First-principles data

Calculations on Cu14InGa (P4/mmm) with DFT-r2SCAN yield a N(EF) of 0.30 per eV per atom.
Calculations on TaPt9Zn2 (P4/mmm) with DFT-r2SCAN yield a N(EF) of 0.67 per eV per atom.
With r²SCAN+rVV10, we obtain for Pd3IrTe8 (C2/m) a N(EF) of 0.31 per eV per atom.
With DFT-r2SCAN, we obtain for ZrTi2Ni2Pd2As4 (Pm) a N(EF) of 0.20 per eV per atom.